DFT results

Compound, Space group, System, Theory, Remark, Formation energy [eV per atom], expt.
SnSiO4, "C2, No. 5", -, PBEsol+D3, -, -2.02, -
ZrHf2TiS8, C222, -, TPSS, doubtful: it includes the strain energy of another functional's geometry, -1.40, -
MoSSe, P63mc, -, LDA, doubtful: it includes the strain energy of another functional's geometry, -0.90, -
MoReS4, "C2/m, No. 12", -, r2SCAN+D3(BJ), -, -0.74, -
Nb2O5, "Pmm2, No. 25", -, revTPSS, doubtful: it includes the strain energy of another functional's geometry, -2.55, "Nb2O5 (phase not stated): formation enthalpy = -463.2 kcal/mol, or -2.869 eV/atom (298 K)"
Sc2GeSiO7, C2/m, C2/m order with 100% unlike pairs, LDA, doubtful: it includes the strain energy of another functional's geometry, -3.17, -
Na2Nb2O3S3, "R3, No. 146", -, r2SCAN, -, -1.77, -
PtRu3GeSi3, "Pm, No. 6", -, PBE, doubtful: it includes the strain energy of another functional's geometry, -0.52, -